Q: What does GGA-PBE give for a (100)-oriented As2Ga3Sb surface (No. 44) (8.3 Å thick film)?
A: The electron affinity is 3.8 eV.